Calculated properties

Calculations on Ca3La3Al2GaSi3 (No. 5) with HSE06 hybrid DFT yield a ΔHf of -0.6 eV per atom.
With DFT (PBEsol), we obtain for Rb2AgF3 (No. 71) a ΔHf of -2.0 eV per atom.
Calculations on HfCo3Al2 (P4/mmm) with rVV10 (remark: doubtful: it includes the strain energy of another functional's geometry) yield a ΔHf of -0.5 eV per atom.
Calculations on Ti2TaC3 (No. 164) with PET-OMat-S (machine-learned potential) yield a ΔHf of -0.8 eV per atom.
With MACE-MPA-0 (machine-learned potential), we obtain for TiRhCuPb (No. 216) a ΔHf of -0.1 eV per atom.
With r²SCAN+rVV10, we obtain for ZrTaSi2 (No. 26) a ΔHf of -0.7 eV per atom.
Calculations on TiNiGe (P-62m) with r2SCAN meta-GGA yield a ΔHf of -0.7 eV per atom.
With DFT (PBEsol), we obtain for ordered BaCaSi0.5Ge0.5S4 (No. 6) a ΔHf of -1.6 eV per atom.
With DFT (PBEsol), we obtain for LaTiZnGe2 (No. 119) a ΔHf of -0.6 eV per atom.
Calculations on Ti2TaMo3 (No. 99) with DFT (PBEsol) yield a ΔHf of -0.1 eV per atom.
With PET-OMAD-S (machine-learned potential), we obtain for HgGePAs (No. 24) a ΔHf of 0.0 eV per atom.
With AM05, we obtain for Al3BP4 (No. 160) (remark: doubtful: it includes the strain energy of another functional's geometry) a ΔHf of -0.3 eV per atom.
With r2SCAN meta-GGA, we obtain for AgBTe2 (I-42d) a ΔHf of 0.1 eV per atom.
With HSE06 hybrid DFT, we obtain for AlB4N5 (No. 160) (remark: doubtful: it includes the strain energy of another functional's geometry) a ΔHf of -1.1 eV per atom.
With DFT (PBEsol), we obtain for CdSnO3 (cadmium metastannate) (No. 167) a ΔHf of -1.5 eV per atom.
With DFT (PBEsol), we obtain for ZnCd4Se5 (R3m) a ΔHf of -0.6 eV per atom.
With r2SCAN meta-GGA, we obtain for Ta2Co3Cu (No. 166) (remark: doubtful: the cells may be in different spin or electronic states, so their differences needn't come from the stated change) a ΔHf of 0.0 eV per atom.
As measured, Cs2S2O5 (phase not stated) has a formation enthalpy of -1521 kJ/mol, or -1.752 eV/atom (298 K). With DFT (PBEsol), we obtain for Cs2S2O5 (No. 1) a ΔHf of -1.6 eV per atom.
Calculations on Re2CoGa (No. 216) with MS2 (remark: doubtful: it includes the strain energy of another functional's geometry) yield a ΔHf of 0.0 eV per atom.
Calculations on ordered Hg0.25Mg0.75Te0.75Se0.25 (No. 6) with TM yield a ΔHf of -0.7 eV per atom.
With OFR2, we obtain for Mg4Cu2SnGe (P-6m2) a ΔHf of 0.0 eV per atom.
With HSE06 hybrid DFT, we obtain for PtAl7 (C2/m) (remark: doubtful: it includes the strain energy of another functional's geometry) a ΔHf of -0.3 eV per atom.
Calculations on SrCaSb (No. 139) with DFT (PBEsol) yield a ΔHf of -0.9 eV per atom.
Calculations on KAuTe (No. 216) with DFT-LDA yield a ΔHf of -0.4 eV per atom.